First-principles data

At the TM level, a tin dopant on a silicon site (site 3 of 3) in ordered PdGe$_{0.25}$Si$_{0.75}$ (space group Pm, No. 6) (1 in 12) shows a density of states within about 0.4 eV of the Fermi level of 0.284 states/eV per atom.
According to MACE-MPA-0 (machine-learned potential), Ir2 O8 Ru1 Ti1 (space group Imm2, No. 44) has a transverse speed of sound in a polycrystal of 2.896 km/s and an elastic Debye temperature of 437.1 K.
At the LDA level, the (100) face of Ba1 P1 Ru1 (space group P4/nmm, No. 129) (6.0 Å film) shows a work function of 3.14 eV.
At the PBEsol level, a neutral titanium vacancy (11-fold site) in Te2 Ti6 Zn1 (space group P-62m, No. 189) (27-atom cell) shows a density of states within about 0.4 eV of the Fermi level of 0.860 states/eV per atom.
At the HSE06 level, Ba2SiS4 (space group P21/m) shows a mean distance from S to its nearest neighbour of 2.119 Å.
At the r2SCAN level, the (001) face of Ca3 In1 Mg1 (space group Cmcm, No. 63) (10.9 Å film) shows a surface energy of 0.62 J/m².
At the HSE06 level, Ba2ZnSi2SO6 (space group P1) (close pair) shows a lattice constant a of 6.900 Å, a lattice constant b of 7.085 Å, a lattice constant c of 9.001 Å and a shortest distance between the two S atoms of 3.248 Å.
At the PBEsol level, Cl1 H2 O2 Tb1 (space group P2$_{1}$/m, No. 11) (remark: not the ground state) shows a shortest distance between two atoms of 0.982 Å.
At the PBEsol level, the (101) surface of NaAlPo2 (space group I4/mcm) (8.0 Å film) shows an electron affinity of 3.57 eV.
According to PBEsol, the (010) surface of Cd4HgSeTe4 (space group Cm) (9.1 Å film) has a surface energy of 0.25 J/m².
According to mBEEF, Ag1 Mg2 Ni1 (space group Fm-3m, No. 225) has a density of states within about 0.4 eV of the Fermi level of 0.409 states/eV per atom.
According to r2SCAN+rVV10, a neutral Cr-on-W antisite (14-fold site) in W8Cr (space group I4/mmm) (27-atom cell, W-rich) has a formation energy of 0.06 eV.